Computed values

rVV10 run on rhombohedral GeSbTe3 (R3m) finished: lowest Γ-point phonon frequency excluding acoustic modes (imaginary reported as negative) = 37.91 cm^-1
GFN1-xTB (tight binding) run on trigonal WZrS2Se2 (P3m1), +1.6% biaxial strain in the (0001) plane, other dimensions held (remark: doubtful: it relaxed to a cell whose proportions differ from the given one's by over 8%) finished: calculated bandgap energy = 0.03 eV
r²SCAN+D3(BJ) run on monoclinic GeSe2O8 (C2/m) finished: maximum phonon frequency at Γ (simulation cell) = 1031 cm^-1
DFT-PBEsol run on trigonal LaYGa2Si2 (P-3m1) finished: intrinsic resistivity at 300 K = 26.0 μΩ cm
vdW-DF3-opt2 run on monoclinic Cd2Si2P3As (C2) finished: effective mass of electrons = 0.33 m₀
MS2 run on tetragonal ordered CuBr0.5I0.5 (P4_2cm) finished: effective mass of electrons = 0.63 m₀
SOGGA11 run on tetragonal W2GeP (P4mm) finished: E_f = -0.13 eV atom⁻¹
DFT-HSE06 run on LaPt2In2B (P4/mmm) finished: average volume per atom = 19.6 Å³ per atom
SevenNet-l3i5 (machine-learned potential) run on trigonal BaLaZn2Si2 (P-3m1) finished: single-crystal elastic constant C44 = 19.80 GPa, VRH Poisson's ratio = 0.313, speed of sound (longitudinal, polycrystalline) = 4.102 km s⁻¹, polycrystalline transverse sound velocity = 2.140 km s⁻¹, θD from the mean sound velocity = 244.9 K
DFT-PBEsol run on rhombohedral CsAuF6 (cesium hexafluoroaurate) (R-3m), +1% biaxial strain in the (0001) plane, other dimensions held finished: strain energy = 0.334 meV per atom, ⟨σ∥⟩ (tension positive) = 0.273 GPa
DFT-PBEsol run on orthorhombic ordered Mg0.5Hg0.5S (Pmc2_1) finished: effective mass of electrons = 0.16 m₀
GAM run on triclinic CuHg2GaTe2S2 (P1) finished: E_f = -0.16 eV atom⁻¹
PBEsol+DMFT run on orthorhombic Zr6Cr3Ir2Pd (Cmmm) finished: max. long-lived d moment (PM state) = 1.374 μB, instantaneous d-shell moment (maximum over sites) = 2.417 μB, quasiparticle mass enhancement factor m*/mb = 1.818
DFT-HSE06 run on PdPtF6 (R-3) (remark: doubtful: it relaxed to a cell whose proportions differ from the given one's by over 8%; without LO-TO splitting) finished: highest Γ-point phonon frequency = 921 cm^-1
DFT-HSE06 run on tetragonal NiPt (P4/mmm), on the lattice of RuPt (remark: without LO-TO splitting) finished: highest Γ-point phonon frequency = 189 cm^-1
GW (G0W0@HSE06) run on tetragonal RbLiCdS2 (I-4m2) finished: calculated bandgap energy = 3.75 eV